First-principles data

r2SCAN+rVV10 run on Ag1 Cu1 Ge1 Te4 Zn1 in No. 82 finished: root-mean-square displacement of Ag along one axis at 0 K = 0.051 Å, root-mean-square displacement of Cu along one axis at 0 K = 0.052 Å, root-mean-square displacement of Zn along one axis at 0 K = 0.052 Å, root-mean-square displacement of Ge along one axis at 0 K = 0.044 Å, root-mean-square displacement of Te along one axis at 0 K = 0.041 Å
r2SCAN + SOC run on Mn1 Mo1 Ni14 in No. 123 finished: magnetocrystalline anisotropy K = 0.46 MJ/m³, E_MAE = 0.039 meV per magnetic atom, μ₀H_K = 1.5 T, magnetic hardness parameter √(K/(μ₀M_s²)) = 1.00, theoretical limit of the magnetic energy product (BH)_max = 116 kJ/m³